Calculated properties

r2SCAN+rVV10//rev-vdW-DF2 predicts that cyclo[C(CH2CH3)CH2CH2CH2CH] adsorbed on Ni(111) (remark: the same calculation in rev-vdW-DF2 missed its lab check on binding energies) has a ΔG_ads (harmonic approximation, 200 °C, 10 Pa) of -0.02 eV, a ΔG_ads (harmonic approximation, 300 °C, 10 Pa) of 0.27 eV and a ΔG_ads (harmonic approximation, 400 °C, 10 Pa) of 0.55 eV.
PBEsol + non-self-consistent spin-orbit coupling on rescaled r2SCAN geometries predicts that a free-standing 0.68 nm thick (110) film of WSi2 (space group I4/mmm) (3 atomic layers, with 5.6 H atoms/nm² adsorbed in an ordered layer on the top face, 300 K, current along [1-1-1]) (remark: not checked against measurements) has a ballistic electrical conductance per unit width with a rigid -0.2 eV shift of the Fermi level of 6.24 G₀/nm, a ballistic electrical conductance per unit width with a rigid -0.1 eV shift of the Fermi level of 6.49 G₀/nm, a ballistic electrical conductance per unit width with a rigid +0.1 eV shift of the Fermi level of 4.05 G₀/nm and a ballistic electrical conductance per unit width with a rigid +0.2 eV shift of the Fermi level of 3.65 G₀/nm.
r2SCAN + SOC gives Ba (space group Fm-3m) (r2SCAN structure) (remark: the lattice has imaginary phonons at 295 K in one or more functionals) a ρ₀λ figure of merit in the constant-mean-free-path approximation of 40.4 ×10⁻¹⁶ Ω m².
RPBE//rev-vdW-DF2 predicts that the reaction Al(Me-amd)* → Al* + Me-amd* on Al-terminated θ-CuAl2(001) precovered with 10.9 Al per nm² (1.46 nm² cell, Me-amd: N,N'-dimethylacetamidinate) (remark: the saddle has no imaginary mode on a rigid slab; the surface itself rearranges) has a ΔETS relative to the clean surface (gas-phase reference for both) of -0.19 eV.
B2GP-PLYP-D3(BJ)//ωB97X-D3(BJ) predicts that the gas-phase electron-impact dissociative ionization AsFBr + e⁻ → Br⁺ + AsF + 2e⁻ (remark: not checked against measurements) has a thermochemical reaction threshold ΔE(0 K) of 14.36 eV.
r2SCAN meta-GGA gives Ta at the (10-11)[1-210] symmetric tilt grain boundary of hcp Ru (replacing ruthenium 2.3 Å from the grain-boundary plane, one solute atom for every 0.66 nm²) (remark: this method missed its lab check) an E_seg vs. substitutional solute in bulk Ru (E_seg < 0: segregation favored) of -0.11 eV.
PBEsol ΔSCF on r2SCAN+rVV10 geometries gives an S atom (in OS; bonded to O, and to Co and Si of the surface) of reacted SOCl2 (split into OS (on Co and Si) and 2 × Cl (on Co and Si)) on bare CoSi2(111), ending in a Si-Co-Si trilayer (coverage 0.91 per nm²) (remark: not checked against measurements; other products may be lower) a work-function-corrected S 2p3/2 binding-energy shift (φ of the adsorbate-free surface added) relative to S coordinated by O and 2 Cl in the free SOCl2 molecule of -5.88 eV.
r2SCAN+rVV10 gives the reaction C4H10N* → C4H9N + H* at a full inhibitor layer of butylamine (bound by BuNH2 → C4H10N* + ½ H2; 6.1 per nm²) on clean Cu(111) (surface cell area 1.48 nm²) a dTS(C–H) of the bond cleaved in the reaction of 1.64 Å, a shorter of the two scissile nitrogen–copper bond distances at the transition state of 1.97 Å, a longer of the two scissile N–Cu bond lengths in the TS geometry of 3.01 Å, a lower bound on the magnitude of the imaginary vibrational frequency at the transition state of 934 cm-1 and a zero-point energy correction to the activation energy of -0.18 eV.